Computed values

Task: estimate the r²SCAN+rVV10 result for In7AlAs8 [F-43m].
Answer: lowest Γ-point optical vibrational wavenumber 42 cm^-1, highest Γ-point phonon frequency including LO–TO splitting 327 cm^-1 and polar coupling factor 1/ε(∞) − 1/ε(0) 0.0155

Q: What does r²SCAN+U give for monoclinic NiWO4?
A: The lowest Γ-point optical vibrational wavenumber is 99 cm^-1.

Task: estimate the r²SCAN+U result for MnTiGeO5 [P-1].
Answer: lowest Γ-point optical vibrational wavenumber 85 cm^-1

Task: estimate the r²SCAN+U result for antipovite (Cu5O2(PO4)2).
Answer: lowest Γ-point optical vibrational wavenumber 68 cm^-1

Task: estimate the r²SCAN+rVV10 result for NdAsSe [Amm2].
Answer: lowest Γ-point optical vibrational wavenumber 66 cm^-1 and highest Γ-point phonon frequency including LO–TO splitting 220 cm^-1

Task: estimate the r²SCAN+rVV10 result for KGaTe2 [I4/mcm].
Answer: lowest Γ-point optical vibrational wavenumber 63 cm^-1 and highest Γ-point phonon frequency including LO–TO splitting 229 cm^-1

Task: estimate the r²SCAN+D4 result for Bi4As4O11S [P1].
Answer: lowest Γ-point optical vibrational wavenumber 38 cm^-1 and highest Γ-point phonon frequency including LO–TO splitting 752 cm^-1

Task: estimate the r²SCAN+rVV10 result for InSb2S4Cl [C2/m].
Answer: lowest Γ-point optical vibrational wavenumber 36 cm^-1, highest Γ-point phonon frequency including LO–TO splitting 344 cm^-1 and average frequency of the IR-active modes 106 cm^-1

Q: What does r2SCAN meta-GGA give for Gd2Si2O7 [P21/c]?
A: The lowest Γ-point optical vibrational wavenumber is 53 cm^-1.

Q: What does r2SCAN meta-GGA give for HfN [P63/mmc]?
A: The lowest Γ-point optical vibrational wavenumber is 51 cm^-1 and the ω_max(Γ) without LO-TO splitting is 568 cm^-1.

Task: estimate the r²SCAN+U result for FeInF5 [C2/c].
Answer: lowest Γ-point optical vibrational wavenumber 38 cm^-1

Task: estimate the r²SCAN+U result for wolframite-type FeVO4 [P2/c].
Answer: lowest Γ-point optical vibrational wavenumber 118 cm^-1

Task: estimate the r²SCAN+U result for Cu2MnTi2O8 [C2].
Answer: lowest Γ-point optical vibrational wavenumber 121 cm^-1

Q: What does r²SCAN+rVV10 give for Cs2MgTe2 [Cmc21]?
A: The lowest Γ-point optical vibrational wavenumber is 34 cm^-1, the highest Γ-point phonon frequency including LO–TO splitting is 234 cm^-1 and the average frequency of the IR-active modes is 91 cm^-1.

Q: What does r²SCAN+U give for delafossite CuFeO2?
A: The lowest Γ-point optical vibrational wavenumber is 131 cm^-1.

Task: estimate the r2SCAN meta-GGA result for Pa2Fe3Co [P63/mmc].
Answer: lowest Γ-point optical vibrational wavenumber 54 cm^-1 and ω_max(Γ) without LO-TO splitting 295 cm^-1